compound	method	result
Si migration along Si⁴⁺–O–Si⁴⁺ in a-SiO₂ in the +1 charge state (model F, crossing 14, ∠Si–O–Si = 125°)	HSE06 (CP2K, on relaxed structures, arrangements: 3, mesh: 1)	E_f (relative to the atom in c-Si and the same-charge host) -0.33 eV
Ga hopping along Si²⁺-CH2(for O)-Si²⁺ at a thick Si(001)/SiO2 interface, model F (across 12: Si-O-Si 141°) at -0.1% strain with charge +1	DFT-HSE06	E_f (relative to the atom in c-Si and the same-charge host) 2.36 eV; energy difference for the hop (final minus initial) -1.19 eV; migration barrier height ΔEm 0.22 eV